DFT results

compound; system; functional; remark; result
reaction dmbd* + O* → CH3C(CH2)C(CH2)CH2* + OH* on Ru(10-15); dmbd: 2,3-dimethylbutadiene; harmonic transition-state theory on optB88-vdW//rev-vdW-DF2; the same calculation in rev-vdW-DF2 missed its lab check on barriers; "log10 of the forward rate constant in s⁻¹ (200 °C, per site at unit coverages) -5.9; log10 of the forward rate constant in s⁻¹ (300 °C, per site at unit coverages) -2.6; log10 of the forward rate constant in s⁻¹ (400 °C, per site at unit coverages) -0.3; log10 of the backward rate constant in s⁻¹ (300 °C, per site at unit coverages) -0.3"
amorphous phase of InGaZnO4 (270 K/ps quench); "Ga atom (bonded to 4 O; 3.08 Å from the defect) at interstitial H (charge -1; as a hydroxyl; nearest metals Zn at 2.5 Å, Ga at 2.8 Å, In at 2.9 Å, Zn at 3.0 Å and Ga at 3.1 Å)"; r2SCAN; "such values missed their lab check; a learned potential made the glass; metals trap two of the electrons, and in HSE06 such forms are almost never as stable as charge +1; includes a lasting rearrangement of the glass"; "quadrupole coupling C_Q of ⁷¹Ga 16.5 MHz; field-gradient asymmetry η 0.65"
amorphous SiO2 with 4.1 OH per nm²; "etch step (*O)2SiF2 + H(g) → (*O)SiF2• + *OH (H• breaking the Si-O back bond, from the O side; once the site has reacted with 1 HF), at a site with one Si that starts bonded to F at 1.57, F at 1.58, O at 1.60 and O at 1.61 Å, whose 1.61 Å bond breaks, 1.45 nm² cell"; HSE06-D3(BJ)//r2SCAN+rVV10 with a CCSD(T) cluster correction; "this method missed its lab check on barriers; a lower path may exist; one patch of a glass that a learned potential made; one site of one small amorphous model; semilocal DFT tends to lower or remove radicals' barriers; the surface is metastable, as it has a lower form"; "activation barrier (from the adsorbed state) 1.77 eV; transition-state energy (relative to the separated reactants) 1.76 eV; reverse barrier 1.13 eV; overall barrier (largest rise from any state to a later one) 1.77 eV"
amorphous HfO2 with 6.7 OH per nm²; inhibitor layer of bis(dimethylamino)dimethylsilane (bound by SiMe2(NMe2)2 + H* → SiC4H12N* + C2H7N), 1.19 nm² cell; rev-vdW-DF2//r2SCAN+rVV10; "r2SCAN+rVV10 missed its lab check on layers' densities and losses; one patch of a glass that a learned potential made; sensitive to the site"; reaction energy per added molecule (from 0 to 0.8 per nm²) -1.26 eV
sinoite (Si2N2O); N(O) defect, charge +1, spin 1, about Cs symmetry, nucleus: N with 3 Si at 1.70 to 1.74 Å, 2.71 Å from the atom with the most spin, mean of 2 alike; HSE06; HSE06, which gave the structure, may spread the hole too far; "isotropic ¹⁴N hyperfine coupling a 3.42 MHz; axial ¹⁴N hyperfine coupling b (A∥ = a + 2b) 2.15 MHz; quadrupole coupling eQVzz/h of ¹⁴N -1.81 MHz; field-gradient asymmetry η 0.07; net spin on the atom (in its Voronoi cell) 0.075 electrons; net s spin on the atom (in its PAW sphere) 0.003 electrons"
two-atom system of uncharged F and K in free space; lowest-lying state found, central collision (b = 0), energy in the centre-of-mass frame; scalar-relativistic r2SCAN; not checked against measurements; "distance of closest approach (at 1000 eV) 0.3658 Å; distance of closest approach (at 3000 eV) 0.2242 Å"
Si(100)-(2×1), with one OH and one H on each dimer, and every OH on the same side of the row; "O atom (in MoO2; bonded to Mo; one of 2 alike) of the adsorbed product of the step O-H* + O-MoO2Cl* → (O)2MoO2* + HCl (earlier: MoO2Cl2 binds at O-H and loses Cl as HCl), coverage 0.85 per nm²"; HSE06 ΔSCF on r2SCAN+rVV10 geometries; "its lab check passed, but had no case like this; the product may have lower forms; less sure, as electrons probably drifted into a level that the hole pulls down"; core-level O 1s binding energy (from the vacuum level of the adsorbate-free surface, calibrated to one measured line) 535.27 eV
Te diffusion along the Σ5(210)[001] STGB in fcc Ag; -; r2SCAN; this method missed its lab check; "energy of the substitutional Te above the most stable state of Te there 0.00 eV; energy of the pair of substitutional Te and a vacancy on Ag sites above the most stable state of Te there 0.18 eV; energy of the Te interstitial or interstitialcy above the most stable state of Te there 0.18 eV"
bcc W(110) / 7 atomic planes of Ta-terminated rock-salt TaN(111) / fcc Cu(111) junction; bottom/middle/top, surface cell ratio 10:9:12, ε_max = 4.1%, in-plane rotation of close-packed rows between adjacent crystals 0° (lower interface), 29° (upper interface); r2SCAN; "an idealized interface; a lower structure may exist"; "interlayer spacing (between the lower W and the TaN) 2.37 Å; shortest W-N distance (between the lower W and the TaN) 3.71 Å; shortest W-Ta distance (between the lower W and the TaN) 2.74 Å"
Cu (111), bare; "reaction AlMe2(OiPr) → AlMe(OiPr)* + Me* (AlMe2(OiPr) = isopropoxodimethylaluminium) at a full inhibitor layer of butanethiol (bound by BuSH → C4H9S* + ½ H2; 6.1 per nm²), less one molecule per cell,, 1.48 nm² supercell, gas pressure 10 Pa"; transition-state theory on r2SCAN+rVV10; "not checked against measurements; with estimated vibrations"; "log10 of the prefactor of the reaction from the adsorbed state in s⁻¹ (250 °C) 13.1; log10 of the rate constant of the reaction from the adsorbed state in s⁻¹ (250 °C) 0.2"
CH3F adsorbed on Mo(110); -; detailed balance with unit sticking on r2SCAN+rVV10//rev-vdW-DF2; the same calculation in rev-vdW-DF2 missed its lab check on binding energies; "log10 of the desorption rate constant in s⁻¹ (200 °C) 10.4; log10 of the desorption rate constant in s⁻¹ (300 °C) 11.0; log10 of the desorption rate constant in s⁻¹ (400 °C) 11.5"